DFT results

At the r²SCAN level, Ag2 Bi1 In5 Ni2(112̄0) [#156] (4.5 Å film) shows an E_surf of 0.55 J m-2.
At the GGA-PBEsol level, a neutral Nb-on-As antisite in TiNbCAs [P-3m1] (32-atom cell, from the pure elements) shows a ΔE_f of 3.91 eV.
At the rSCAN level, V_Ti⁰ (site 2 of 2) in Bi1 Ti6 Zn1 [#187] (24-atom cell) shows an electronic DOS in a window of about ±0.4 eV centered on the Fermi energy of 1.137 states/eV per atom.
According to HISS, ordered Rb₀.₅K₀.₅C [#62] has a calculated smallest valence-to-conduction band gap at the same k-point of 5.676 eV and a reciprocal of the direction-averaged inverse hole effective mass of 2.353 mₑ.